{"compound": "monoclinic TaNbO5", "space_group": "Pm, #6", "method": "r²SCAN", "volume [Å³ per atom]": 13.8}